DFT results

AgCsI2 (P4/nmm, No. 129)
functional: r²SCAN
hole mass (harmonic mean over directions): 0.672 m_e